Simulation summary

r2SCAN predicts that BHS (No. 198) has a mass per unit volume of 2.21 g/cm^3, a decomposition energy (negative if stable) of -31 meV per atom and an E$_{coh}$ of 4.15 eV per atom.
r2SCAN+U predicts that copper molybdenum fluoride (CuMoF$_{8}$) (No. 90) has a mass per unit volume of 2.90 g/cm^3.
r2SCAN+rVV10 predicts that BaBiO$_{2}$I (No. 63) has a mass per unit volume of 6.76 g/cm^3, a decomposition energy (negative if stable) of -82 meV per atom and an E$_{coh}$ of 4.45 eV per atom.
r2SCAN+rVV10 predicts that manganous sulfide (No. 164) has a mass per unit volume of 3.61 g/cm^3 and an E$_{coh}$ of 4.32 eV per atom. As measured, MnS (Fm-3m) has a density of 4 g/cm³ (green form) and a cohesive energy of 4.03 eV per atom.
r2SCAN+rVV10 predicts that europium bismuth sulfide (Eu$_{3}$Bi$_{2}$S$_{6}$) (No. 12) has a mass per unit volume of 5.90 g/cm^3, an E$_{coh}$ of 4.34 eV per atom and a density of states at the Fermi level of 0.14 per eV per atom.
r2SCAN+U gives lanthanum manganese oxide (No. 74) a mass per unit volume of 6.64 g/cm^3 and a density of states at the Fermi level of 0.04 per eV per atom. In experiments on LaMnO3 (pseudocubic distorted perovskite, Pnma), the density is 6.89 g/cm³ (calculated from crystal structure).
r2SCAN gives Rb2AuAlAs2 (P42/m) a mass per unit volume of 4.93 g/cm^3, a decomposition energy (negative if stable) of -4 meV per atom and an E$_{coh}$ of 3.02 eV per atom.
r2SCAN gives aluminium difluoride (No. 38) (NSP calculation) a mass per unit volume of 2.55 g/cm^3 and an E$_{coh}$ of 4.86 eV per atom.
r2SCAN+U predicts that barium copper manganese oxide (Ba$_{4}$Cu$_{3}$MnO$_{8}$) (No. 131) has a mass per unit volume of 6.20 g/cm^3 and a decomposition energy (negative if stable) of 48 meV per atom.
r2SCAN gives La$_{2}$(CN$_{2}$)NI (No. 65) a mass per unit volume of 5.50 g/cm^3, a decomposition energy (negative if stable) of -90 meV per atom and an E$_{coh}$ of 5.84 eV per atom.
PBE predicts that rubidium gold arsenide (Rb$_{2}$AuAs) (No. 63) has a mass per unit volume of 5.33 g/cm^3, a decomposition energy (negative if stable) of -44 meV per atom and an E$_{coh}$ of 2.38 eV per atom.
PBE gives ScMnCo$_{4}$ intermetallic (No. 216) a mass per unit volume of 7.14 g/cm^3, a decomposition energy (negative if stable) of 4 meV per atom, an E$_{coh}$ of 4.86 eV per atom and a density of states at the Fermi level of 1.21 per eV per atom.